ωB97M-V/SMD//B3LYP-D4 gives the third transition state in the aqueous cleavage of the Si-Si bond of SiH2-SiH2 in the ring SiH2(SiH2)4 (a cluster model of amorphous silicon) by OH⁻ (3 further explicit waters, etchant at 1 mol/L, associative path; at this point: H transfer) an intrinsic atomic orbital (IAO) charge on the Si center of 0.85 e and a charge of the departing Si atom in the intrinsic atomic orbital basis of -0.10 e.
ωB97M-V/SMD//B3LYP-D4 gives the second transition state in the aqueous cleavage of the Si-Si bond of SiH2-Si on an edge of a ten-atom cage cut from silicon and capped with H, as on a (100) face (a cluster model of silicon) by NH2O⁻ (3 further explicit waters, etchant at 1 mol/L, associative path; at this point: Si-Si breaks) an intrinsic atomic orbital (IAO) charge on the Si center of 0.85 e and a charge of the departing Si atom in the intrinsic atomic orbital basis of -0.41 e.
ωB97M-V/SMD//B3LYP-D4 gives the first intermediate in the aqueous cleavage of the Si-Si bond of SiH3-SiH3 (a cluster model of silicon) by NH3 (3 further explicit waters, etchant at 1 mol/L, direct path with no adduct; at this point: with the bond broken and a new group on the center) an intrinsic atomic orbital (IAO) charge on the Si center of 0.94 e, a charge of the departing Si atom in the intrinsic atomic orbital basis of -0.29 e and a Wiberg bond index of the newly formed Si–N bond of 0.67.
ωB97M-V/SMD//B3LYP-D4 predicts that the third transition state (TS3) in the mechanism by which HF breaks the Si–Ge bond of SiF₃-Ge(SiH₃)₃ (a cluster representing SiGe) in water (3 further explicit waters, etchant at 1 mol/L, associative path; at this point: Si-O forms and H transfer) has an intrinsic atomic orbital (IAO) charge on the Si center of 2.11 e, a charge of the departing Ge atom in the intrinsic atomic orbital basis of -0.49 e and a Wiberg bond index of the forming Si–O bond of 0.32.